Computed values

PBEsol on HSE06 geometries gives the (P_Si + V_Si) complex in 4H-carborundum (4H polytype, charge -2, spin 1/2, on the hexagonal site of Si and the quasi-cubic site of Si, about C1 symmetry, nucleus: Si with 4 C at 1.83 to 1.90 Å, 1.83 Å from the atom with the most spin) (remark: the isotropic part lacks core polarization) an isotropic ²⁹Si hyperfine parameter A_iso of 21.6 MHz and a ²⁹Si anisotropic HFCC A_aniso (A∥ = A_iso + 2A_aniso) of 0.37 MHz. DD-PBE0 on HSE06 geometries predicts that interstitial Ti in diamond cubic Si [Fd-3m] (charge +1, spin 3/2, about Td symmetry, nucleus: Si with 4 Si at 2.36 Å, 8.06 Å from the atom with the most spin, mean of 24 alike) (remark: the isotropic part lacks core polarization) has an isotropic ²⁹Si hyperfine parameter A_iso of -1.53 MHz and a ²⁹Si anisotropic HFCC A_aniso (A∥ = A_iso + 2A_aniso) of -0.05 MHz. DD-PBE0 on HSE06 geometries gives a C_O center in α-quartz silicon(IV) oxide (charge +1, spin 1/2, about C1 symmetry, nucleus: Si with 4 O at 1.59 to 1.64 Å, 4.24 Å from the atom with the most spin) (remark: this charge is never the stable one; the isotropic part lacks core polarization) an isotropic ²⁹Si hyperfine parameter A_iso of -8.05 MHz and a ²⁹Si anisotropic HFCC A_aniso (A∥ = A_iso + 2A_aniso) of -0.78 MHz.